{"compound": "Al6InN7", "space_group": "R3m", "method": "GGA-PBEsol", "directional harmonic mean hole mass ⟨1/mh*⟩⁻¹ [m_0]": 0.743, "Voigt–Reuss–Hill shear modulus [GPa]": 101.5, "Hill-averaged Young's modulus [GPa]": 257.9, "C11 [GPa]": 353.8, "C12 [GPa]": 113.6}
{"compound": "LiK2Sb", "space_group": "F-43m", "method": "LDA", "directional harmonic mean hole mass ⟨1/mh*⟩⁻¹ [m_0]": 0.354}
{"compound": "TlAuI2", "space_group": "C2/m", "method": "mBJ", "directional harmonic mean hole mass ⟨1/mh*⟩⁻¹ [m_0]": 0.659}
{"compound": "PbSiS2Se2", "space_group": "C2", "method": "SCAN+rVV10", "directional harmonic mean hole mass ⟨1/mh*⟩⁻¹ [m_0]": 0.498}